Relaxed structures from a DFT study of the reaction HCOOH* → COOH* + H* on Ir(211) precovered with 12.8 F per nm²

They can include metastable forms and reference structures, such as a clean host or a free molecule. Learned potentials proposed many of the starting structures, and made any amorphous part.

A slab (F14Ir72), relaxed in rev-vdW-DF2 with the first 36 atoms held:
86
Lattice="10.5678 0 0 -2.1136 10.3543 0 0 0 25" pbc="T T F"
Ir 9.511 0.863 6
Ir 7.397 2.589 6
Ir 5.284 4.314 6
Ir 3.17 6.04 6
Ir 1.057 7.766 6
Ir -1.057 9.492 6
Ir 3.523 0 6.788
Ir 1.409 1.726 6.788
Ir -0.705 3.451 6.788
Ir 7.75 5.177 6.788
Ir 5.636 6.903 6.788
Ir 3.523 8.629 6.788
Ir 5.988 0.863 7.575
Ir 3.875 2.589 7.575
Ir 1.761 4.314 7.575
Ir -0.352 6.04 7.575
Ir 8.102 7.766 7.575
Ir 5.988 9.492 7.575
Ir 0 0 8.363
Ir 8.454 1.726 8.363
Ir 6.341 3.451 8.363
Ir 4.227 5.177 8.363
Ir 2.114 6.903 8.363
Ir 0 8.629 8.363
Ir 2.466 0.863 9.151
Ir 0.352 2.589 9.151
Ir 8.806 4.314 9.151
Ir 6.693 6.04 9.151
Ir 4.579 7.766 9.151
Ir 2.466 9.492 9.151
Ir 7.045 0 9.938
Ir 4.932 1.726 9.938
Ir 2.818 3.451 9.938
Ir 0.705 5.177 9.938
Ir -1.409 6.903 9.938
Ir 7.045 8.629 9.938
Ir 9.488 0.853 10.71
Ir 7.385 2.57 10.735
Ir 5.271 4.292 10.739
Ir 3.171 6.014 10.714
Ir 1.052 7.757 10.681
Ir -1.067 9.484 10.679
Ir 1.392 1.7 11.508
Ir 9.856 3.42 11.514
Ir 7.748 5.17 11.504
Ir 5.624 6.897 11.512
Ir 3.502 8.609 11.505
Ir 1.384 10.327 11.506
Ir 5.94 0.867 12.313
Ir 1.771 4.298 12.346
Ir -0.323 6.024 12.285
Ir 8.097 7.777 12.295
Ir 5.966 9.486 12.322
Ir 3.865 2.572 12.358
Ir 2.11 6.889 13.031
Ir -0.025 8.606 13.001
Ir 8.432 10.338 13.038
Ir 8.482 1.759 13.081
Ir 6.397 3.521 13.066
Ir 4.275 5.228 13.064
Ir 2.426 0.802 13.81
Ir 0.37 2.56 13.806
Ir 8.855 4.353 13.791
Ir 6.748 6.121 13.797
Ir 4.571 7.799 13.813
Ir 2.433 9.448 13.805
Ir -1.358 7.004 14.534
Ir 4.798 1.559 14.639
Ir 2.732 3.326 14.632
Ir 0.744 5.262 14.59
Ir 7.135 8.708 14.574
Ir 4.846 10.273 14.567
F 6.108 3.135 15.093
F 4.053 4.879 15.108
F 8.238 1.413 15.168
F 1.963 0.239 15.597
F 1.98 8.87 15.589
F 0.034 2.165 15.653
F 8.614 4.061 15.672
F 6.523 5.795 15.676
F 4.265 7.406 15.671
F -0.212 6.439 16.129
F 5.889 0.562 16.209
F 3.688 2.387 16.235
F 1.653 4.361 16.185
F 7.169 8.926 16.452
